DFT results

* GaSb, doped with 10^18.87 cm⁻³ Be, grown at 680 °C with anion share 0.8: VASP (PBEsol with hybrid band edges) log10 of the holes per cm³ 18.88, log10 of the compensating charge per cm³ 15.65, log10 of the solubility per cm³ 20.02, supersaturation -0.487 eV